Computed values

compound, space group, case, theory, volume [Å³ per atom]
PdAu, R-3m, +1.2% uniaxial strain along [1-100], rev-vdW-DF2, 16.4